First-principles data

[r2SCAN meta-GGA] Pd3ScO4 in Pm-3n, cubic: volume = 11.8 Å³ per atom
[HSE06 hybrid DFT] Li4Sr3Si2N6 in C2/m: computed band gap = 3.21 eV